Calculated properties

Hg3ZnAs2Br2 [Pc] by DFT-r2SCAN → shear modulus 4 GPa, Young's modulus 11 GPa
Sc5O6 [C2/m] by DFT-r2SCAN → shear modulus 106 GPa, Young's modulus 262 GPa